VS2 (vanadium disulfide), nanosheet, εyy = +3%, other strain components zero, y in-plane and ⊥ shortest lattice vector | PBEsol | magnetic moment per atom: 0.29 μ_B/atom
W2RuFe3 (Ama2), +1% biaxial strain in the (010) plane | PBEsol (remark: doubtful) | cell length a: 7.805 Å | unit cell dimension b: 8.096 Å | unit cell dimension c: 4.805 Å | ρ: 13.92 g/cm^3 | ⟨dNN⟩: 2.458 Å | shortest W–X distance (X in the first shell): 2.736 Å
C1 P1 Ta1 W1 (P3m1) | PET-OMAD-S (machine-learned potential) (remark: without LO-TO splitting) | highest Γ-point phonon frequency: 710 cm^-1
In1 N8 Sc6 Y1 (Cmmm), ε_biax = +4.5% in the (001) plane, all other strains zero | PBE | hole conductivity effective mass (directional harmonic mean): 0.379 m₀ | ΔE vs. the undeformed cell: 63.61 meV per atom | average in-plane stress (tensile positive): 17.07 GPa
Ca1 Cd1 Mg2 Se4 (Cm), ε_biax = +3% in the (001) plane, all other strains zero | GLLB-SC | average electron effective mass: 0.24 m₀
Ga5 Ta3 V3 (P6_3/mmc) | PBE | theoretical E_CBM − E_VBM over the mesh k-points only (may exceed the true Eg, taken as 0 if below 0.1 eV): 0.00 eV
ordered W0.5Mo0.5S2, nanosheet, uniaxial strain εxx = +0.8%, x ∥ shortest lattice vector | revPBE | CBM depth below vacuum: 4.16 eV
La2 Mn2 O7 (Fd-3m) | SevenNet-l3i5 (machine-learned potential) (remark: without LO-TO splitting) | highest Γ-point phonon frequency: 538 cm^-1
Cd3ZnSSe3 (Cm), +2% biaxial strain in the (001) plane | HSE06@PBE | theoretical VBM–CBM gap: 1.46 eV
Cd4 S3 Se3 Zn2 (P3m1) | PBEsol | hole conductivity effective mass (directional harmonic mean): 0.273 m₀
Hg2Mg3S4Se (R3m), +2% biaxial strain in the (0001) plane | PW91 | hole conductivity effective mass (directional harmonic mean): 0.246 m₀ | ΔE vs. the undeformed cell: 5.559 meV per atom | average in-plane stress (tensile positive): 1.703 GPa
PbZrO3 (PZO) (Amm2), +0.8% (001) biaxial strain | PBEsol | theoretical direct band gap: 2.804 eV
4H-Ba0.5Sr0.5MnO3, ε_biax = +3% in the (0001) plane, all other strains zero | PBEsol (remark: not the ground state; doubtful) | ΔE vs. the undeformed cell: 19.41 meV per atom
Cd1 O7 Pb1 Si2 (C2) | PBEsol | ΔHf: -2.02 eV per atom
ordered In0.5Ga0.5P0.5Sb0.5 (R3m), [0001] axis strained uniaxially by +0.75% | PBEsol | cell volume per atom: 27.1 Å3/atom
HgGeNAs (P3m1) | LDA | ΔHf: 0.29 eV per atom